Formula	System	Theory	Remark	EB of occupied level 16 (numbered from the HOMO, degenerate levels grouped) [eV]	EB of occupied level 17 (numbered from the HOMO, degenerate levels grouped) [eV]	EB of occupied level 18 (numbered from the HOMO, degenerate levels grouped) [eV]	EB of occupied level 19 (numbered from the HOMO, degenerate levels grouped) [eV]	EB of occupied level 20 (numbered from the HOMO, degenerate levels grouped) [eV]	EB of occupied level 21 (numbered from the HOMO, degenerate levels grouped) [eV]
gaseous Ge(CH2Ph)Cl3	name: (benzyl)trichlorogermane	G0W0@ωB97X-D3(BJ)//ωB97X-D3(BJ)	not checked against measurements	22.4	23.8	24.7	24.9	26.1	26.8